Computed values

When FeAl6 (Cmcm, no. 63) is calculated with LDA, the mean density of states in a window of roughly ±0.4 eV centred on EF is 0.332 states/eV per atom.
We ran WC on tetragonal pentatungsten trisilicide (+2% uniaxial strain along [001]) and found that its mean density of states in a window of roughly ±0.4 eV centred on EF is 0.579 states/eV per atom.